DFT results

- cubic RuMn4Ta (F-43m), -2% isotropic strain within the (111) plane: r2SCAN unit-cell edge length a 6.582 Å, theoretical density 11.70 g cm⁻³, ⟨dNN⟩ 2.424 Å, smallest first-neighbour distance of manganese 2.266 Å, longest Mn bond length in the first coordination shell 2.362 Å, strain perpendicular to the (111) plane 1.787 %
- CdPtAgAu5 (Immm): r2SCAN+rVV10 (remark: doubtful: it includes the strain energy of another functional's geometry) Pt2AgAu5–Cd2AgAu5 mixing energy (I4/mmm endmembers as reference) -3.734 meV atom⁻¹
- Zn3ScAlS6 (R3m): rVV10 formation energy per atom -1.11 eV per atom
- trigonal VInCaF6 (P312), uniaxially strained by -2.25% along [0001], zero transverse strain: r2SCAN+rVV10 max. atomic spin moment ms 1.644 μB
- triclinic Hf3STe3Se2 (P1): rVV10 formation energy per atom -1.08 eV per atom
- orthorhombic AgPdHf4 (Cmmm): MACE-MPA-0 (machine-learned potential) formation energy per atom -0.31 eV per atom
- Ge2Si3C3 (P3m1): PET-OMAD-S (machine-learned potential) cell volume per atom 12.8 Å^3/atom
- cubic magnesium fluorotitanate (MgTiF6) (Fm-3m): PBEsol lowest zone-center optical phonon frequency (negative if imaginary) 17.81 cm^-1, average high-frequency dielectric constant 2.231, orientationally averaged refractive index in the long-wavelength limit 1.494, extraordinary minus ordinary refractive index 0.000
- ZrSnS4 (P2/m): HSE06+D3(BJ) computed Eg 0.59 eV
- monoclinic Sn4S2TeSe (Pm): rVV10 cell volume per atom 29.0 Å^3/atom
- Zr4CN2 (I4/mmm): r2SCAN+SOC formation energy per atom -1.44 eV per atom
- monoclinic GaCuAg2F6 (C2/m): r2SCAN cell volume per atom 13.5 Å^3/atom